{"formula": "Na1 Ni1 S3 U1", "sg": "Cmcm", "xc": "r2SCAN", "states at the Fermi level [per eV per atom]": 0.29}